According to r²SCAN, monoclinic BaBeFO$_4$P (space group Cc, No. 9) has a vibrational Helmholtz energy A$_{vib}$ at 50 K of 89 meV atom⁻¹, a vibrational Helmholtz energy A$_{vib}$ at 100 K of 87 meV atom⁻¹, a vibrational Helmholtz energy A$_{vib}$ at 200 K of 77 meV atom⁻¹, a vibrational Helmholtz energy A$_{vib}$ at 298 K of 62 meV atom⁻¹, a vibrational Helmholtz energy A$_{vib}$ at 600 K of -18 meV atom⁻¹ and a vibrational Helmholtz energy A$_{vib}$ at 1000 K of -175 meV atom⁻¹.
At the r²SCAN+rVV10 level, tetragonal Ga$_4$GeSb$_2$Se (space group I$\bar{4}$2m, No. 121) shows a vibrational Helmholtz energy A$_{vib}$ at 50 K of 28 meV atom⁻¹, a vibrational Helmholtz energy A$_{vib}$ at 100 K of 23 meV atom⁻¹, a vibrational Helmholtz energy A$_{vib}$ at 200 K of 1 meV atom⁻¹, a vibrational Helmholtz energy A$_{vib}$ at 298 K of -32 meV atom⁻¹, a vibrational Helmholtz energy A$_{vib}$ at 600 K of -176 meV atom⁻¹ and a vibrational Helmholtz energy A$_{vib}$ at 1000 K of -427 meV atom⁻¹.
At the r²SCAN+rVV10 level, rhombohedral Ca$_2$IP (space group R$\bar{3}$m, No. 166) shows a vibrational Helmholtz energy A$_{vib}$ at 50 K of 29 meV atom⁻¹, a vibrational Helmholtz energy A$_{vib}$ at 100 K of 25 meV atom⁻¹, a vibrational Helmholtz energy A$_{vib}$ at 200 K of 4 meV atom⁻¹, a vibrational Helmholtz energy A$_{vib}$ at 298 K of -28 meV atom⁻¹, a vibrational Helmholtz energy A$_{vib}$ at 600 K of -168 meV atom⁻¹ and a vibrational Helmholtz energy A$_{vib}$ at 1000 K of -414 meV atom⁻¹.
According to r²SCAN+rVV10, monoclinic C$_2$H$_3$BF$_4$LiN (space group P2$_1$/c, No. 14) has a vibrational Helmholtz energy A$_{vib}$ at 50 K of 148 meV atom⁻¹, a vibrational Helmholtz energy A$_{vib}$ at 100 K of 145 meV atom⁻¹, a vibrational Helmholtz energy A$_{vib}$ at 200 K of 135 meV atom⁻¹, a vibrational Helmholtz energy A$_{vib}$ at 298 K of 119 meV atom⁻¹, a vibrational Helmholtz energy A$_{vib}$ at 600 K of 43 meV atom⁻¹ and a vibrational Helmholtz energy A$_{vib}$ at 1000 K of -102 meV atom⁻¹.
At the r²SCAN level, rhombohedral Mo$_3$W (space group R$\bar{3}$m, No. 166) shows a vibrational Helmholtz energy A$_{vib}$ at 50 K of 35 meV atom⁻¹, a vibrational Helmholtz energy A$_{vib}$ at 100 K of 33 meV atom⁻¹, a vibrational Helmholtz energy A$_{vib}$ at 200 K of 18 meV atom⁻¹, a vibrational Helmholtz energy A$_{vib}$ at 298 K of -8 meV atom⁻¹, a vibrational Helmholtz energy A$_{vib}$ at 600 K of -128 meV atom⁻¹ and a vibrational Helmholtz energy A$_{vib}$ at 1000 K of -347 meV atom⁻¹.
At the r²SCAN level, hexagonal FeInLa$_3$S$_7$ (space group P6$_3$, No. 173) shows a vibrational Helmholtz energy A$_{vib}$ at 50 K of 32 meV atom⁻¹, a vibrational Helmholtz energy A$_{vib}$ at 100 K of 28 meV atom⁻¹, a vibrational Helmholtz energy A$_{vib}$ at 200 K of 8 meV atom⁻¹, a vibrational Helmholtz energy A$_{vib}$ at 298 K of -22 meV atom⁻¹, a vibrational Helmholtz energy A$_{vib}$ at 600 K of -156 meV atom⁻¹ and a vibrational Helmholtz energy A$_{vib}$ at 1000 K of -394 meV atom⁻¹.
According to r²SCAN, MgO has a vibrational Helmholtz energy A$_{vib}$ at 50 K of 75 meV atom⁻¹, a vibrational Helmholtz energy A$_{vib}$ at 100 K of 74 meV atom⁻¹, a vibrational Helmholtz energy A$_{vib}$ at 200 K of 70 meV atom⁻¹, a vibrational Helmholtz energy A$_{vib}$ at 298 K of 60 meV atom⁻¹, a vibrational Helmholtz energy A$_{vib}$ at 600 K of -7 meV atom⁻¹ and a vibrational Helmholtz energy A$_{vib}$ at 1000 K of -150 meV atom⁻¹.
According to r²SCAN+rVV10, monoclinic AlBiS$_3$ (space group P2$_1$/c, No. 14) has a vibrational Helmholtz energy A$_{vib}$ at 50 K of 40 meV atom⁻¹, a vibrational Helmholtz energy A$_{vib}$ at 100 K of 36 meV atom⁻¹, a vibrational Helmholtz energy A$_{vib}$ at 200 K of 19 meV atom⁻¹, a vibrational Helmholtz energy A$_{vib}$ at 298 K of -7 meV atom⁻¹, a vibrational Helmholtz energy A$_{vib}$ at 600 K of -130 meV atom⁻¹ and a vibrational Helmholtz energy A$_{vib}$ at 1000 K of -352 meV atom⁻¹.
At the r²SCAN+U level, Ba3CaFe2O9 (space group P63/mmc) shows a vibrational Helmholtz energy A$_{vib}$ at 50 K of 58 meV atom⁻¹, a vibrational Helmholtz energy A$_{vib}$ at 100 K of 56 meV atom⁻¹, a vibrational Helmholtz energy A$_{vib}$ at 200 K of 44 meV atom⁻¹, a vibrational Helmholtz energy A$_{vib}$ at 298 K of 25 meV atom⁻¹, a vibrational Helmholtz energy A$_{vib}$ at 600 K of -73 meV atom⁻¹ and a vibrational Helmholtz energy A$_{vib}$ at 1000 K of -259 meV atom⁻¹.
According to r²SCAN+U, Mn3CrO6 (space group R-3) has a vibrational Helmholtz energy A$_{vib}$ at 50 K of 69 meV atom⁻¹, a vibrational Helmholtz energy A$_{vib}$ at 100 K of 69 meV atom⁻¹, a vibrational Helmholtz energy A$_{vib}$ at 200 K of 62 meV atom⁻¹, a vibrational Helmholtz energy A$_{vib}$ at 298 K of 48 meV atom⁻¹, a vibrational Helmholtz energy A$_{vib}$ at 600 K of -29 meV atom⁻¹ and a vibrational Helmholtz energy A$_{vib}$ at 1000 K of -187 meV atom⁻¹.
According to r²SCAN, fergusonite DyNbO$_4$ has a vibrational Helmholtz energy A$_{vib}$ at 50 K of 67 meV atom⁻¹, a vibrational Helmholtz energy A$_{vib}$ at 100 K of 66 meV atom⁻¹, a vibrational Helmholtz energy A$_{vib}$ at 200 K of 57 meV atom⁻¹, a vibrational Helmholtz energy A$_{vib}$ at 298 K of 40 meV atom⁻¹, a vibrational Helmholtz energy A$_{vib}$ at 600 K of -47 meV atom⁻¹ and a vibrational Helmholtz energy A$_{vib}$ at 1000 K of -218 meV atom⁻¹.
At the r²SCAN+rVV10 level, NH4(HF)3F (space group R3c) shows a vibrational Helmholtz energy A$_{vib}$ at 50 K of 206 meV atom⁻¹, a vibrational Helmholtz energy A$_{vib}$ at 100 K of 204 meV atom⁻¹, a vibrational Helmholtz energy A$_{vib}$ at 200 K of 195 meV atom⁻¹, a vibrational Helmholtz energy A$_{vib}$ at 298 K of 181 meV atom⁻¹, a vibrational Helmholtz energy A$_{vib}$ at 600 K of 114 meV atom⁻¹ and a vibrational Helmholtz energy A$_{vib}$ at 1000 K of -13 meV atom⁻¹.
According to r²SCAN+U, rhombohedral F$_6$NiRh (space group R$\bar{3}$, No. 148) has a vibrational Helmholtz energy A$_{vib}$ at 50 K of 57 meV atom⁻¹, a vibrational Helmholtz energy A$_{vib}$ at 100 K of 56 meV atom⁻¹, a vibrational Helmholtz energy A$_{vib}$ at 200 K of 45 meV atom⁻¹, a vibrational Helmholtz energy A$_{vib}$ at 298 K of 27 meV atom⁻¹, a vibrational Helmholtz energy A$_{vib}$ at 600 K of -68 meV atom⁻¹ and a vibrational Helmholtz energy A$_{vib}$ at 1000 K of -249 meV atom⁻¹.
According to r²SCAN, zinc blende BrCu has a vibrational Helmholtz energy A$_{vib}$ at 50 K of 18 meV atom⁻¹, a vibrational Helmholtz energy A$_{vib}$ at 100 K of 10 meV atom⁻¹, a vibrational Helmholtz energy A$_{vib}$ at 200 K of -20 meV atom⁻¹, a vibrational Helmholtz energy A$_{vib}$ at 298 K of -62 meV atom⁻¹, a vibrational Helmholtz energy A$_{vib}$ at 600 K of -235 meV atom⁻¹ and a vibrational Helmholtz energy A$_{vib}$ at 1000 K of -524 meV atom⁻¹.
At the r²SCAN level, scheelite-type CaMoO$_4$ shows a vibrational Helmholtz energy A$_{vib}$ at 50 K of 70 meV atom⁻¹, a vibrational Helmholtz energy A$_{vib}$ at 100 K of 68 meV atom⁻¹, a vibrational Helmholtz energy A$_{vib}$ at 200 K of 59 meV atom⁻¹, a vibrational Helmholtz energy A$_{vib}$ at 298 K of 42 meV atom⁻¹, a vibrational Helmholtz energy A$_{vib}$ at 600 K of -46 meV atom⁻¹ and a vibrational Helmholtz energy A$_{vib}$ at 1000 K of -217 meV atom⁻¹.
According to r²SCAN, Cu4ZnFeGe2S8 (space group Amm2) has a vibrational Helmholtz energy A$_{vib}$ at 50 K of 39 meV atom⁻¹, a vibrational Helmholtz energy A$_{vib}$ at 100 K of 36 meV atom⁻¹, a vibrational Helmholtz energy A$_{vib}$ at 200 K of 20 meV atom⁻¹, a vibrational Helmholtz energy A$_{vib}$ at 298 K of -6 meV atom⁻¹, a vibrational Helmholtz energy A$_{vib}$ at 600 K of -127 meV atom⁻¹ and a vibrational Helmholtz energy A$_{vib}$ at 1000 K of -346 meV atom⁻¹.
According to r²SCAN, CsK2PdF5 (space group P4/mbm) has a vibrational Helmholtz energy A$_{vib}$ at 50 K of 35 meV atom⁻¹, a vibrational Helmholtz energy A$_{vib}$ at 100 K of 31 meV atom⁻¹, a vibrational Helmholtz energy A$_{vib}$ at 200 K of 11 meV atom⁻¹, a vibrational Helmholtz energy A$_{vib}$ at 298 K of -20 meV atom⁻¹, a vibrational Helmholtz energy A$_{vib}$ at 600 K of -155 meV atom⁻¹ and a vibrational Helmholtz energy A$_{vib}$ at 1000 K of -393 meV atom⁻¹.
According to r²SCAN+rVV10, monoclinic MgO$_4$W (space group C2/c, No. 15) has a vibrational Helmholtz energy A$_{vib}$ at 50 K of 76 meV atom⁻¹, a vibrational Helmholtz energy A$_{vib}$ at 100 K of 75 meV atom⁻¹, a vibrational Helmholtz energy A$_{vib}$ at 200 K of 66 meV atom⁻¹, a vibrational Helmholtz energy A$_{vib}$ at 298 K of 51 meV atom⁻¹, a vibrational Helmholtz energy A$_{vib}$ at 600 K of -29 meV atom⁻¹ and a vibrational Helmholtz energy A$_{vib}$ at 1000 K of -190 meV atom⁻¹.
According to r²SCAN, orthorhombic ClO$_3$SrV (space group Pnma, No. 62) has a vibrational Helmholtz energy A$_{vib}$ at 50 K of 61 meV atom⁻¹, a vibrational Helmholtz energy A$_{vib}$ at 100 K of 58 meV atom⁻¹, a vibrational Helmholtz energy A$_{vib}$ at 200 K of 45 meV atom⁻¹, a vibrational Helmholtz energy A$_{vib}$ at 298 K of 24 meV atom⁻¹, a vibrational Helmholtz energy A$_{vib}$ at 600 K of -77 meV atom⁻¹ and a vibrational Helmholtz energy A$_{vib}$ at 1000 K of -267 meV atom⁻¹.
According to r²SCAN, Rb8Ga5H15 (space group Fd-3) has a vibrational Helmholtz energy A$_{vib}$ at 50 K of 90 meV atom⁻¹, a vibrational Helmholtz energy A$_{vib}$ at 100 K of 85 meV atom⁻¹, a vibrational Helmholtz energy A$_{vib}$ at 200 K of 67 meV atom⁻¹, a vibrational Helmholtz energy A$_{vib}$ at 298 K of 41 meV atom⁻¹, a vibrational Helmholtz energy A$_{vib}$ at 600 K of -69 meV atom⁻¹ and a vibrational Helmholtz energy A$_{vib}$ at 1000 K of -266 meV atom⁻¹.
According to r²SCAN, orthorhombic Ge$_5$Ti$_6$ (space group Ibam, No. 72) has a vibrational Helmholtz energy A$_{vib}$ at 50 K of 38 meV atom⁻¹, a vibrational Helmholtz energy A$_{vib}$ at 100 K of 35 meV atom⁻¹, a vibrational Helmholtz energy A$_{vib}$ at 200 K of 21 meV atom⁻¹, a vibrational Helmholtz energy A$_{vib}$ at 298 K of -4 meV atom⁻¹, a vibrational Helmholtz energy A$_{vib}$ at 600 K of -121 meV atom⁻¹ and a vibrational Helmholtz energy A$_{vib}$ at 1000 K of -336 meV atom⁻¹.
At the r²SCAN level, CdCr$_2$Se$_4$ spinel shows a vibrational Helmholtz energy A$_{vib}$ at 50 K of 31 meV atom⁻¹, a vibrational Helmholtz energy A$_{vib}$ at 100 K of 27 meV atom⁻¹, a vibrational Helmholtz energy A$_{vib}$ at 200 K of 8 meV atom⁻¹, a vibrational Helmholtz energy A$_{vib}$ at 298 K of -22 meV atom⁻¹, a vibrational Helmholtz energy A$_{vib}$ at 600 K of -156 meV atom⁻¹ and a vibrational Helmholtz energy A$_{vib}$ at 1000 K of -393 meV atom⁻¹.
At the r²SCAN+rVV10 level, tetragonal CuLiSe$_4$Tl$_2$ (space group I$\bar{4}$, No. 82) shows a vibrational Helmholtz energy A$_{vib}$ at 50 K of 26 meV atom⁻¹, a vibrational Helmholtz energy A$_{vib}$ at 100 K of 19 meV atom⁻¹, a vibrational Helmholtz energy A$_{vib}$ at 200 K of -7 meV atom⁻¹, a vibrational Helmholtz energy A$_{vib}$ at 298 K of -44 meV atom⁻¹, a vibrational Helmholtz energy A$_{vib}$ at 600 K of -201 meV atom⁻¹ and a vibrational Helmholtz energy A$_{vib}$ at 1000 K of -468 meV atom⁻¹.
At the r²SCAN level, anti-Ruddlesden-Popper Ca$_4$OP$_2$ shows a vibrational Helmholtz energy A$_{vib}$ at 50 K of 39 meV atom⁻¹, a vibrational Helmholtz energy A$_{vib}$ at 100 K of 37 meV atom⁻¹, a vibrational Helmholtz energy A$_{vib}$ at 200 K of 21 meV atom⁻¹, a vibrational Helmholtz energy A$_{vib}$ at 298 K of -4 meV atom⁻¹, a vibrational Helmholtz energy A$_{vib}$ at 600 K of -123 meV atom⁻¹ and a vibrational Helmholtz energy A$_{vib}$ at 1000 K of -339 meV atom⁻¹.